| formula | symmetry | theory | heat of formation [eV/atom] |
|---|---|---|---|
| Y-Mg-Pd compound YMgPd2 | Fm-3m | DFT (r2SCAN) | -0.79 |
| terbium zirconium nitride (Tb4Zr2N5) | P-3m1 | DFT (r2SCAN) | -1.76 |